1. Si(100)-(2×1), with one F on each dimer atom, band of the Si-F stretch of F bonded to Si (8 modes per cell), 1.2 nm² cell: DFT (PBEsol) (remark: not checked against measurements) I$_{IR}$ per cell (E ⊥ surface) 250 km/mol
2. a-SiO$_2$ (4.1 OH/nm²), band of the antisymmetric Si-O stretch of O bonded to two Si (one mode per cell) at the reacting site after the step O-H* + Si(nPr)Cl3 → O-Si(nPr)Cl2* + HCl, cell covering 1.5 square nanometres: r2SCAN+rVV10 (remark: not checked against measurements; one small patch, and a learned potential made the glass; the product may have lower forms) I$_{IR}$ per cell (E ⊥ surface) 200 km/mol